Computed values

According to rev-vdW-DF2//r²SCAN+rVV10, the removal of one surface atom as SiF4(g) on (0001) surface of β-Si3N4 at initial F and NH coverages of 6.0 and 6.0 nm⁻², respectively, after substitution of 3 F for each of 4.0 N atoms per nm² (1.50 nm² supercell) (remark: not checked against measurements; a rebuilt layer, which a real surface needn't reach; an upper bound) has an E_removal (easiest site found, any ligands from the surface) of 0.71 eV.